{"formula": "ordered Sn0.5Ge0.5Te", "sg": "Pm", "xc": "r2SCAN+rVV10", "shear modulus [GPa]": 23, "Young's modulus [GPa]": 57}